DFT results

1. wurtzite BeO, point defect $\mathrm{Ba_{Be}}$: DD-RSH-CAM (remark: this charge state isn't settled) distance from the Ba atom to its nearest neighbour, O (charge -2) 2.25 Å, displacement of the Ba atom from the lattice site (charge -2) 0.03 Å, distance from the Ba atom to its nearest neighbour, O (charge -4) 2.26 Å, displacement of the Ba atom from the lattice site (charge -4) 0.04 Å
2. cubic Sc2O3 (Ia-3), Ba on Sc's site, on the 8a site with 6 O neighbours at a mean 2.12 Å: DD-RSH-CAM distance from the Ba atom to its nearest neighbour, O (charge +3) 2.44 Å, displacement of the Ba atom from the lattice site (charge +3) 0.20 Å, distance from the Ba atom to its nearest neighbour, O (charge +1) 2.45 Å, displacement of the Ba atom from the lattice site (charge +1) 0.41 Å, distance from the Ba atom to its nearest neighbour, O (charge -1) 2.44 Å, displacement of the Ba atom from the lattice site (charge -1) 0.41 Å
3. ferroelectric LiTaO$_{3}$, point defect $\mathrm{Ba_{Li}}$: DFT-r2SCAN (remark: this charge state isn't settled) distance from the Ba atom to its nearest neighbour, O (charge 0) 2.36 Å, displacement of the Ba atom from the lattice site (charge 0) 0.51 Å